Simulation summary

## wurtzite AlN (P63mc), Ir dopant on an Al site (Ir_Al), net magnetization 2 μB (q = -2), 1 μB (q = -3), metastable geometry for q = -3
DD-r²SCAN + one-dimensional multiphonon theory with HSE06 coupling results
remark: the carrier changes its orbital on the way; from an extrapolated curve; depends on where the coupling is taken; such values missed their lab check badly, and real capture can be far faster
electron capture cross-section σn at room temperature via direct multiphonon emission, defect charge q = -2 before capture: 1.2e-18 cm²

## substitutional W on the Ru site at the Σ7(321)[-111] symmetric tilt grain boundary in CsCl-type RuAl, solute coverage 1.0 atoms/nm²
PBEsol results
remark: not checked against measurements
ΔE_seg, most stable site, referenced to the like site in bulk RuAl (negative for binding): -0.62 eV

## amorphous gallium zinc oxide with an atomic Ga:Zn ratio of 2:1, Ga atom (bonded to 4 O; 3.54 Å from the defect) at an O vacancy (charge 0; the missing O was bonded to 3 Ga; nearest metals Ga at 1.3 Å, Ga at 1.8 Å, Ga at 2.9 Å, Zn at 3.4 Å and Ga at 3.5 Å)
r²SCAN results
remark: such values missed their lab check; a learned potential made the glass; includes a lasting rearrangement of the glass
⁷¹Ga quadrupolar coupling constant C_Q: -25.3 MHz
quadrupolar asymmetry parameter ηQ: 0.57

## Al3Cu2 (P-3m1), isolated [2-1-10] nanowire with a diameter of 1.06 nm, made, 25-atom Al15Cu10 repeat unit
r²SCAN results
remark: magnetic here, unlike the bulk, perhaps spuriously; not relaxed again in its lowest spin state
mean relative bond-length change Δd/d0 on relaxing the ideal bulk-truncated structure: -0.6 %
max. NW cross-sectional width (nucleus to nucleus): 10.0 Å

## vacancy on the C sublattice near the nitrided SiO2/4H-SiC interface on the polar faces, 5.8 Å into the 4H-SiC from interface 2, the C face, (000-1), of 4H-SiC against nitrided SiO2, at a site bonded to 4 Si
HSE06 results
remark: one site in one model
total spin moment in charge state -2: 0.00 Bohr magnetons
smallest Si-Si interatomic distance across the vacant site (charge state -2): 2.45 Å

## HCHO* → CH2* + O* on Mo(110) precovered with 4.5 N(CH3)2/nm², lateral cell area: 1.12 nm²
r²SCAN+rVV10//rev-vdW-DF2 results
remark: not checked against measurements; the layer rearranges into a higher form than its reference, and a lower one may exist
reaction energy at infinite separation of the adsorbed species: -1.82 eV

## NbB2 (P6/mmm), Ca diffusion by exchange with a vacancy, occupying the Nb lattice site, associated with a missing Nb atom
r²SCAN results
remark: not checked against measurements; the ideal crystal is unstable in this method; activation energies built on it missed their lab check
migration barrier within the (001) plane: 6.16 eV
upper bound on the 3D migration barrier: 9.38 eV
highest transition-state energy among the impurity hops, referenced to the ground-state impurity–vacancy complex: 4.60 eV

## Pd2Si (P-62m), Cd at an interstitial site (Cd_i)
PBEsol on r²SCAN geometries results
remark: not checked against measurements
heat of solution of Cd from bulk cadmium: 0.87 eV

## hydroxylated β-Ga2O3(010) with a terminal-OH coverage of 5.8 per nm² and a bridging-OH coverage of 5.8 per nm², reaction O-H* + Ga(NEt2)3 → O-Ga(NEt2)2* + HNEt2 (first ligand exchange), lateral cell area of 1.37 nm²
RPBE//r²SCAN+rVV10 results
remark: r2SCAN+rVV10 missed its lab check on barriers; other bonds change too; the path ends above the lowest product, and the step's own rise may be far lower
overall activation energy, largest rise from any state to a later one, with desorption included: 0.95 eV

## [Au(C3H4N2)2(H2O)2]³⁺ complex in water, square planar, singlet, ligand bound by 2 ring N, protonated at ring N ×2; ligand, in any protonation state: pyrazole
B3LYP-D4/C-PCM with no outer waters results
Au–N(ring) bond length: 1.981 Å
bond length R(Au–OH₂): 2.047 Å

## gaseous Te(NH2)(NEt2), name: amido(diethylamido)tellurium
r²SCAN-D4//ωB97X-D3(BJ) results
remark: not checked against measurements; the ion is at best metastable
adiabatic IP: 6.77 eV

## free-standing Hf0.5Zr0.5O2 slab (parent phase: non-polar orthorhombic Pbcn, orientation: (101), cation layers: 8), 4.9 x 5.7 x 5.2 Å reference cell for hkl, interleaved Hf and Zr planes, top and bottom surfaces each with 3 H2O adsorbed per 41 Å² cell
one-shot HSE06 on r²SCAN+rVV10 orbitals and geometries results
remark: the same calculation in r2SCAN+rVV10 missed its lab check; the bare film is only metastable
mean H2O uptake energy per molecule, relative to the adsorbate-free film (negative if downhill): -1.327 eV

## bare (10-10)-oriented wurtzite ZnO substrate, reaction Ti(OiPr)4 → Ti(OiPr)3* + OiPr* (dissociative adsorption), lateral cell area of 1.34 nm²
ωB97M-V//r²SCAN+rVV10 results
remark: r2SCAN+rVV10 missed its lab check on barriers; a lower path may exist; crowded by its periodic images
activation barrier from the adsorbed state: 0.87 eV
TS energy vs. separated reactants: -2.97 eV
ΔE‡_rev: 0.03 eV

## A-type La2O3, Al dopant on a La site next to an O vacancy defect (Al_La–v_O), charge +1, spin 1/2, on the O site with 6 La at a mean 2.73 Å, about Cs symmetry, nucleus: La with 7 O at 2.35 to 2.77 Å, 3.82 Å from the atom with the most spin, mean of 2 alike
HSE06 results
remark: the isotropic part lacks core polarization
smallest-magnitude principal value of the ¹³⁹La hyperfine tensor: 14.0 MHz
intermediate-magnitude principal value of the HFC tensor A(¹³⁹La): 14.2 MHz
eigenvalue of the ¹³⁹La hyperfine interaction tensor with the largest absolute value: 14.7 MHz

## α-cristobalite SiO2(101) with 4.9 single silanols per nm², reaction O-SiMe(OMe)2* + O3 → O-Si(OMe)2(OOOMe)* (oxidant's insertion; following O-H* + SiMe(OMe)3 → O-SiMe(OMe)2* + MeOH; the grafted Si is bonded to one O of the surface), 1.63 nm² cell
transition-state theory on RPBE//r²SCAN+rVV10 results
remark: not checked against measurements; a spin crossing wasn't calculated; one determinant describes ozone poorly; other bonds change too
log10(rate/s⁻¹) per free site from the gas at 1 Torr, 100 °C: -17.9
log10(rate/s⁻¹) per free site from the gas at 1 Torr, 200 °C: -13.8
log10(rate/s⁻¹) per free site from the gas at 1 Torr, 300 °C: -11.1
log10(rate/s⁻¹) per free site from the gas at 1 Torr, 400 °C: -9.2

## Zr_Ta in ε-TaN(10-11) (N termination, site depth 0.6 Å)
RPBE on rescaled rev-vdW-DF2 geometries results
remark: the same calculation in rev-vdW-DF2 missed its lab check on pure metals
substitution energy of Zr for Ta relative to bulk Zr and bulk Ta: -1.43 eV
segregation energy relative to the equivalent site 3.7 Å below the surface (negative if this site is favored): -0.34 eV